DFT results

SiH(NMe2)3 adsorbed on bare monoclinic ZrO2(-111) (molecular adsorption, coverage 0.75 nm⁻²) was studied in r²SCAN+rVV10, where its shortest N(adsorbate)-Zr(surface) bond length equals 2.27 Å, its shortest Si(adsorbate)-O(surface) bond length equals 1.70 Å, its largest Si-N bond length change upon adsorption equals 0.287 Å, its largest C-N bond length change upon adsorption equals 0.029 Å and its largest Si-H bond length change upon adsorption equals 0.014 Å.